{"formula": "A15 Mo3Si", "xc": "DFT (PBEsol)", "isotropic shear modulus [GPa]": 139, "polycrystalline Young's modulus E [GPa]": 356, "ν (polycrystalline)": 0.279, "C11 [GPa]": 503, "C12 [GPa]": 152, "C13 [GPa]": 152, "experiment": "Young's modulus 294.2 GPa (293 K), C11 505 GPa (single crystal, nanoindentation)"}